Task: estimate the DFT-r2SCAN result for an Ag_B center in c-boron nitride.
Answer: QTAIM charge of the Ag atom with the defect in the -2 charge state 0.51 e